First-principles data

Task: estimate the r²SCAN+rVV10 result for the reaction Si-O + CH3OH → Si-OCH3 + H-O of one molecule with one Si-O bond in B/P co-doped amorphous silica (3 B and 2 P per 14 Si, Si28B6P4O75 supercell) (site selected as typical, Si–O distance 1.62 Å, first shell of 4 O for the attacked Si and 2 Si for the leaving O, Si–O–Si = 143°) (remark: the glass is a bond-switching model).
Answer: zero-point vibrational energy correction for the pre-reactive complex with respect to the separated molecule and glass 0.10 eV, zero-point vibrational energy (ZPVE) correction to the saddle-point energy relative to the free molecule and the gas-free glass -0.01 eV and ZPE(products) − ZPE(free reactant molecule) − ZPE(empty glass) 0.08 eV

Q: What does r²SCAN+rVV10 give for the reaction Si-CH3 + CH3OH → Si-OCH3 + CH4 of one molecule with one Si-CH3 bond in hydrogenated amorphous silicon carbide (SiC:H) with 42% H (modelled as Si40C44H60) (at one 1.89 Å bond picked for a low product, with the attacked Si bonded to 4 C, and the leaving C to 3 H and 1 Si at angles of 104°, 109° and 122° to the bond) (remark: the glass is a bond-switching model)?
A: The zero-point vibrational energy correction for the pre-reactive complex with respect to the separated molecule and glass is 0.07 eV, the zero-point vibrational energy (ZPVE) correction to the saddle-point energy relative to the free molecule and the gas-free glass is -0.04 eV and the zero-point energy correction to the energy of reaction (from the gas-phase molecule and the empty glass, with the by-product released as free gas) is -0.02 eV.

Task: estimate the r²SCAN+rVV10 result for the reaction Si-O + HCl → Si-Cl + H-O of one molecule with one Si-O bond in low-density amorphous SiO2 (one bond selected for low ETS, r = 1.62 Å, CN(attacked Si) = 4 O, CN(leaving O) = 2 Si, θ(Si–O–Si) = 123°) (remark: the glass is a bond-switching model).
Answer: zero-point vibrational energy correction for the pre-reactive complex with respect to the separated molecule and glass 0.04 eV